Calculated properties

formula & space group & case & theory & remark & energy of substitution [eV] \\
\hline
ordered CdS$_{0.625}$Se$_{0.375}$ & P3m1 & iodine incorporated on the sulfur sublattice ($\mathrm{I_{S}}$) (site 3 of 5), 1 in 15 & BLYP & doubtful: it includes the strain energy of another functional's geometry & 0.82 \\
TiMoS$_{2}$Te$_{2}$ & P3m1 & indium incorporated on the titanium sublattice ($\mathrm{In_{Ti}}$), 1 in 4 & rev-vdW-DF2 & - & 3.05 \\